Q: What does r²SCAN+rVV10 give for the reaction RuO4 → RuO3* + O* at a full inhibitor layer of ethanethiol (bound by EtSH → C2H5S* + ½ H2; 5.0 per nm²), less one molecule per cell, on bare TiN(100) slab (1.78 nm² surface unit cell) (remark: its electronic state is in doubt; other bonds change too; the inhibitors move aside, over an unknown barrier)?
A: The qB(reacting Ti, TS) from Bader charge analysis is 1.92 e, the qB(reacting Ru, TS) from Bader charge analysis is 1.29 e and the qB(reacting O, TS) from Bader charge analysis is -1.07 e.